crystal; symmetry; theory; result; experimental value
CaNi4Zn8; I4/mmm; r2SCAN; "lightness (L*) 79; a* value 1; b* -1; C* 2"; -
tetragonal Ga6HfY; P4/mmm, tetragonal; r2SCAN; "electron occupation of the 4d subshell per yttrium atom 2.5; centroid of the occupied Y 4d PDOS (EF = 0) -2.96 eV; electron occupation of the 5d subshell per hafnium atom 3.3; centroid of the occupied Hf 5d PDOS (EF = 0) -2.97 eV; electron occupation of the 4s subshell per gallium atom 1.1; centroid of the occupied Ga 4s PDOS (EF = 0) -6.47 eV"; -
orthorhombic Bi2Cs2Zr; Ibam, orthorhombic; r²SCAN+rVV10; "electron effective mass along the c axis 1.6 m0; electron effective mass along [100] 2.8 m0; me* along b 24 m0"; -
triclinic I4K2O20U3; P-1, triclinic; r2SCAN; incompressibility 26 GPa; -
2-MnP4; P-1, triclinic; r2SCAN; energy separation between the two highest valence bands 0.04 eV; -
Cs2SrZnCl6; Fm-3m; r²SCAN+rVV10; "NN Zn–Cl separation 2.45 Å; NN Sr–Cl separation 2.82 Å; NN Cs–Cl separation 3.73 Å"; -
trigonal CaCl6LaRb; P-31c, trigonal; HSE06; "computed Eg^dir 6.79 eV; computed energy gap including spin-orbit interaction 6.68 eV"; -
monoclinic C4H4N2S2; P21/c, monoclinic; r²SCAN+rVV10; "second-order elastic constant C11 14.6 GPa; second-order elastic constant C12 9.1 GPa; second-order elastic constant C13 16.1 GPa; second-order elastic constant C22 24.4 GPa; second-order elastic constant C23 7.5 GPa; second-order elastic constant C33 30.1 GPa"; -
triclinic C13H17BO3; P-1, triclinic; r²SCAN+rVV10 shifted to the HSE06 gap; "n (λ = 589 nm, E at 43° to c) 1.50; index of refraction at 29° to the a-axis for a wavelength of 589 nm 1.70; n(589 nm) at 37° from the b axis 1.83"; -
monoclinic C9H11N3O2; Cc, monoclinic; r²SCAN+rVV10; second-order elastic constant C46 -5.7 GPa; -
hexagonal ordered YAuGe0.5Si0.5; P-6m2, hexagonal; r2SCAN; ρλ along the worst axis 30.4 ×10⁻¹⁶ Ω m²; -
tetragonal AgBa2Sn4Zn3; P-4m2, tetragonal; r2SCAN; "electron occupation of the 5p subshell per barium atom 6.0; centroid of the occupied Ba 5p PDOS (EF = 0) -13.73 eV; electron occupation of the 4d subshell per silver atom 9.8; centroid of the occupied Ag 4d PDOS (EF = 0) -4.96 eV; electron occupation of the 3d subshell per zinc atom 10; centroid of the occupied Zn 3d PDOS (EF = 0) -7.50 eV"; -
orthorhombic HfTe5; Cmcm, orthorhombic; r²SCAN+rVV10; "absorption cross section per unit volume of a small sphere in water from 400 to 700 nm 17 μm²/μm³; absorption cross section per unit volume of a small sphere in water from 700 to 1350 nm 3.5 μm²/μm³"; -
tetragonal Hf3PdPt12; P4/mmm, tetragonal; r2SCAN; "reflectance at 450 nm 55 %; reflectance at 550 nm 58 %; reflectance at 633 nm 61 %; reflectance at 650 nm 61 %"; -
orthorhombic AlBi3O6; Cmc21, orthorhombic; r2SCAN; energy separation between the two highest valence bands 0.00 eV; -
tetragonal BaSe4TiZn; P4/nbm, tetragonal; r²SCAN+rVV10; "effective hole mass parallel to the ab plane 1.1 m0; hole eff. mass (c direction) 0.61 m0"; -
trigonal As2CrK3O8; P-3m1, trigonal; HSE06; computed Eg^dir 4.27 eV; -
monoclinic CaPt3Si2; C2/m, monoclinic; r2SCAN; "reflectance at 450 nm 51 %; reflectance at 550 nm 56 %; reflectance at 633 nm 58 %; reflectance at 650 nm 59 %"; -
monoclinic Cl4Sc; C2/m, monoclinic; r²SCAN+rVV10; "average Bader volume per Sc atom 9.5 Å³; average Bader volume per Cl atom 30.8 Å³"; -
tetragonal GeIrLaN; P4/nmm, tetragonal; r2SCAN; "electron occupation of the 4s subshell per germanium atom 1.2; centroid of the occupied Ge 4s PDOS (EF = 0) -9.73 eV; electron occupation of the 4p subshell per germanium atom 2.4; centroid of the occupied Ge 4p PDOS (EF = 0) -4.51 eV; electron occupation of the 2p subshell per nitrogen atom 4.0; centroid of the occupied N 2p PDOS (EF = 0) -3.43 eV"; -
monoclinic Cl8KRb2U; P2/m, monoclinic; HSE06; computed E_gap 2.08 eV; -
cubic CV3Zn2; P4132, cubic; r2SCAN; "unscreened Drude ħω_p 2.68 eV; lowest plasmon frequency 17.65 eV; −ε′/ε″ (633 nm) 0.00; solar energy absorption of an opaque layer 43 %; luminous transmittance of a 10 nm thick film 22 %; avg. Im ε_inter for λ from 800 to 2500 nm 35"; -
trigonal Bi7Zr10; P-31m, trigonal; r2SCAN; "ε2^inter(0.5 eV) 67; ε2^inter(0.75 eV) 46; ε2^inter(1 eV) 38; ε2^inter(1.25 eV) 31; ε2^inter(1.5 eV) 27; ε2^inter(2 eV) 17"; -
tetragonal AsLaO4; I41/a, tetragonal; r2SCAN; E_form -2.60 eV atom⁻¹; AsLaO4 (P21/c): formation enthalpy -1556.9 kJ/mol (298 K)
orthorhombic Ge2LuNi; Cmcm, orthorhombic; r2SCAN; E_form -0.63 eV atom⁻¹; -
cubic Ba2NpO6Ru; Fm-3m, cubic; r2SCAN; saturation magnetisation μ_0M_s 0.081 T; -
orthorhombic B2O6RbSb; Pmn21, orthorhombic; HSE06; computed E_gap 4.84 eV; -
trigonal Cl6KTlU; P-31c, trigonal; r²SCAN+U; atomic volume 35.4 Å3/atom; -
triclinic BaNiS3Sc; P-1, triclinic; r2SCAN; "second-order elastic constant C24 9.7 GPa; second-order elastic constant C25 -1.0 GPa; second-order elastic constant C26 -0.5 GPa; second-order elastic constant C34 -2.1 GPa; second-order elastic constant C35 0.9 GPa; second-order elastic constant C36 0.6 GPa"; -
monoclinic Br8Ge3Li2; C2/m, monoclinic; r²SCAN+rVV10; E_form -0.90 eV atom⁻¹; -
monoclinic Au3Cs2H6; C2/m, monoclinic; r2SCAN; "Au-5d N(EF) per eV per Au atom 0.029; H-1s N(EF) per eV per H atom 0.018"; -
tetragonal F7Rb3W; P4/mbm, tetragonal; r²SCAN+U; "DOS effective mass md* of the conduction band 28 m0; conduction band effective density of states Nc at 300 K 3.7e+21 cm⁻³; splitting between the lowest CB and the next like-spin CB 0.00 eV; separation between the spin-up and spin-down conduction band minima 0.95 eV; mh* 17 m0; effective hole mass for density of states calculations 13 m0"; -